Simulation summary

trigonal In3Al2BN6 (space group P31m) | HSE06@PBE | theoretical min. direct gap 1.952 eV
monoclinic IrCoGeSi (space group P21), [100] axis strained uniaxially by -0.75% | DFT (PBE) (remark: doubtful) | density of states N(E) averaged over approximately E_F ± 0.2 eV 0.261 states/eV per atom
trigonal GeSi11 (space group P3m1) | DFT-LDA | theoretical E_g 0.48 eV
tetragonal Ga2S2Te (space group I41md), (001) in-plane biaxial strain of +0.8% | DFT (PBEsol) (remark: doubtful) | directionally averaged hole effective mass (harmonic mean) 0.501 m0
chalcopyrite-type zinc tin antimonide, [001] axis strained uniaxially by +0.8% | BLYP+D3 | strain energy per atom 0.294 meV per atom | σ (uniaxial, tension positive) 0.359 GPa
Zn2SbBr (space group P3m1), +3% uniaxial strain along [1-100], other dimensions held | PBE+D3(BJ) | density of states N(E) averaged over approximately E_F ± 0.2 eV 0.130 states/eV per atom | strain energy per atom 1.973 meV per atom | σ (uniaxial, tension positive) 0.871 GPa
orthorhombic TiTaNbN3 (space group Imm2), [010] axis strained by +1%, remaining dimensions unchanged | r2SCAN meta-GGA | mean NN distance 2.144 angstrom | distance from titanium to the closest atom in its first coordination shell 2.079 angstrom | maximum first-shell bond length around titanium 2.201 angstrom
tetragonal PbSnO2 (space group P4/nmm) | rev-vdW-DF2 | c13 14.51 GPa | c33 23.88 GPa | c44 20.40 GPa | isotropic Poisson ratio (VRH) 0.265